Simulation summary

## clean p(2×2)-reconstructed Si(100) surface with asymmetric (buckled) dimers after uptake of 5.1 H atoms/nm², reaction 1/2 H2(g) → H(surface), simulation cell with a 1.18 nm² cross-section parallel to the surface
HSE06//r²SCAN+rVV10 results
remark: r2SCAN+rVV10 missed its lab check on metals
mean reaction energy (from zero up to this coverage): -1.08 eV
mean reaction energy (from 3.4 per nm² up to this coverage): -1.09 eV